DFT results

With r²SCAN, we obtain for a defect pair of La replacing Hf and H at an interstitial site in baddeleyite-type HfO2 (charge state -2) a QTAIM charge of a single O atom 3.0 Å away from the defect centre of -1.36 e, a QTAIM charge of a single Hf atom 3.0 Å away from the defect centre of 2.59 e, a ⟨q_Bader⟩ over 2 O atoms at 3.2 Å from the defect centre of -1.35 e, a QTAIM charge of a single O atom 3.4 Å away from the defect centre of -1.33 e, a QTAIM charge of a single O atom 3.5 Å away from the defect centre of -1.35 e and a QTAIM charge of a single O atom 3.7 Å away from the defect centre of -1.35 e.

Calculations on migration of Ti atoms through the bulk ruthenium lattice with r²SCAN (remark: this method missed its lab check) yield a Ti_Ru–V_Ru pair migration barrier of 2.29 eV.

With r²SCAN, we obtain for O vacancy decorated with 2 H atoms near the amorphous HfO2/amorphous Al2O3 interface (0.1 Å into the a-Al2O3 from interface 1) (remark: one site in one model; includes a wider rearrangement of the stack; the same calculation in HSE06 missed its lab check) a thermodynamic transition level ε(+2/0) relative to the valence band maximum of amorphous HfO2 of 2.92 eV.

Calculations on B on Si's site next to Ti on Hf's site in HfSiO4 in I41/amd (charge -1, atom: O with 1 B at 1.52 Å, 1 Ti at 2.00 Å and 1 Hf at 2.15 Å, 1.5 Å from the defect) with HSE06 ΔSCF on r2SCAN geometries (remark: such values missed their lab check) yield an O 1s BE shift vs. pristine crystal of -0.82 eV.

Calculations on Mg on Si's site next to O on C's site in 4H-SiC in P63mc (4H polytype, charge -1, spin 1/2, on the hexagonal site of C and the quasi-cubic site of Si, about Cs symmetry, nucleus: Si with 4 C at 1.89 to 1.90 Å, 2.7 Å from the atom with the most spin) with PBEsol on HSE06 geometries (remark: the isotropic part lacks core polarization) yield a ²⁹Si isotropic hyperfine coupling constant of -38.3 MHz and an anisotropic ²⁹Si hyperfine constant b (A∥ = a + 2b) of -1.47 MHz.

Calculations on the dissociation of adsorbed CH3CHCHCH2 into adsorbed CH2CHCHCH2 and H on Rh(100) with rev-vdW-DF2 (remark: not checked against measurements) yield a ΔE_rxn (species adsorbed separately) of -0.43 eV.

With DFT-LDA, we obtain for polar o-Hf0.5Zr0.5O2 with 12.5% of the cations replaced by La and 3.12% of the O sites left vacant as compensation (coherent with the (111) plane of the polar phase at 0% biaxial strain, in its own most stable orientation, one SQS supercell (Hf14Zr14La4O62)) (remark: not checked against measurements) an energy above the polar Pca2_1 film of 0.0 meV per formula unit.

Calculations on a defect pair of Ca replacing Al and a N-site vacancy in wurtzite AlN in P63mc (charge -1, spin 1/2, about C1 symmetry, nucleus: Al with 3 N at 1.88 to 1.94 Å, 3.17 Å from the atom with the most spin) with HSE (remark: the isotropic part lacks core polarization) yield a smallest-magnitude principal value of the ²⁷Al hyperfine tensor of 104 MHz, an intermediate-magnitude principal value of the ²⁷Al hyperfine tensor of 109 MHz and an aluminum-27 A-tensor principal value with the largest magnitude of 141 MHz.

With HSE06 on r2SCAN+rVV10 geometries, we obtain for polar o-ZrO2 with 6.25% of the cations replaced by Nd and 1.56% of the O sites left vacant as compensation ((111) film biaxially strained by 0%, one Zr30Nd2O63 SQS, P reversal in 32 f.u., lowest path found, path unconstrained) (remark: 4f levels left out) a calculated bandgap energy (at the transition state) of 5.11 eV.

Calculations on a Zn atom (bonded to 4 O at 1.89 to 2.21 Å) in In-Ga-Zn oxide (amorphous, 3:2:1 metal atomic ratio) (defect-free quenched configuration #3) with LAK on r2SCAN geometries (remark: such values missed their lab check; a learned potential made the glass) yield a ⁶⁷Zn quadrupole coupling C_Q (eQV_zz/h) of 45.2 MHz.

With r2SCAN ΔSCF, we obtain for an O atom (of a hydroxyl; neighbours Ga at 1.87 Å (which has 4 O), In at 2.18 Å (5 O); H at 0.990 Å; 0.99 Å from the defect) at interstitial H (charge +1; as a hydroxyl; nearest metals In at 2.5 Å, Ga at 2.5 Å, Zn at 2.9 Å, In at 2.9 Å and In at 3.1 Å) in In-Ga-Zn oxide (amorphous, 5:1:3 metal atomic ratio) (remark: a learned potential made the glass; includes a lasting rearrangement of the glass; without the cell's charged background, about 0.2 eV higher per unit of positive charge) an O 1s XPS binding energy shift vs. the mean over O atoms in the defect-free film of 1.72 eV.

Calculations on RuSi in Pm-3m (in shear on (112) along [11-1], other stresses relaxed) with RPBE (remark: past the first instability in r2SCAN) yield a shear force per unit deformed area at 14% shear strain of 13.8 GPa, a shear force per unit deformed area at 17.5% shear strain of 15.4 GPa, a shear force per unit deformed area at 21% shear strain of 16.2 GPa, a shear force per unit deformed area at 24.5% shear strain of 16.6 GPa, a shear force per unit deformed area at 28% shear strain of 16.4 GPa and a shear force per unit deformed area at 31.5% shear strain of 16.1 GPa.

Calculations on an In atom (bonded to 6 O; 3.23 Å from the defect) at interstitial H (charge -1; as H on metal; nearest metals Ga at 1.8 Å, In at 1.9 Å, Ga at 2.5 Å, Ga at 2.9 Å and Ga at 3.1 Å) in amorphous oxide of In and Ga in the atomic ratio 2:1 with LAK on r2SCAN geometries (remark: such values missed their lab check, which had only other elements; a learned potential made the glass; usually not the lowest form at this charge) yield a nuclear quadrupole interaction constant C_Q(¹¹⁵In) of -179 MHz.

Calculations on a Zn atom (bonded to 4 O; 2.94 Å from the defect) at interstitial H (charge -1; as a hydroxyl; nearest metals Zn at 2.4 Å, Ga at 2.4 Å, Zn at 2.5 Å, Zn at 2.7 Å and Zn at 2.7 Å) in amorphous oxide of Ga and Zn in the atomic ratio 1:5 with LAK on r2SCAN geometries (remark: such values missed their lab check; a learned potential made the glass; metals trap two of the electrons, and in HSE06 such forms are almost never as stable as charge +1; includes a lasting rearrangement of the glass) yield a ⁶⁷Zn quadrupole coupling C_Q (eQV_zz/h) of 32.4 MHz.

Calculations on an N atom (bonded to 2 C and Zr; N-C 1.44 to 1.45 Å, N-Zr 2.05 Å) of intact adsorbed Zr(NMe2)4 on Cu(111) (clean surface) (adsorption density 0.67 nm⁻²) with PBEsol ΔSCF on r2SCAN+rVV10 geometries (remark: its lab check passed, but had no case like this) yield a N 1s core-level binding energy (CLBE, Fermi-level reference, aligned to one measured peak) of 398.05 eV.

Calculations on Ir replacing C in Si2CN4 in Aea2 (Δμi = 0 for all elements, relative to the elemental phases) with r2SCAN with HSE06 band edges (remark: not converged with the cell's size; not checked against measurements) yield an E_form (EF at midgap) of 4.86 eV and a most stable charge state with the Fermi level at midgap of -1 e.